Computed values

HSE06 on r2SCAN geometries gives an O atom (bonded to 1 In and 2 Ga; to 1 In, 2 Ga and 1 Zn without the defect; 2.51 Å from the defect) at an O vacancy (charge +2; the missing O was bonded to 2 In and 1 Ga; nearest metals In at 2.3 Å, Ga at 2.9 Å, In at 3.0 Å, Ga at 3.7 Å and Ga at 3.8 Å) in amorphous InGaZnO₄ (remark: such values missed their lab check; a learned potential made the glass) a ¹⁷O quadrupole coupling C_Q (eQV_zz/h) of 5.67 MHz.